N2O on clean Ge(100)-p(2×2) with buckled dimers, intact molecule, surface coverage 0.78 nm^-2 by r2SCAN+rVV10 (remark: at best metastable, as a reacted form is lower in r2SCAN+rVV10) → shortest nonbonded distance from adsorbate N to surface Ge 2.94 Å, largest change in N-O bond length on adsorption -0.003 Å, largest change in N-N bond length on adsorption 0.002 Å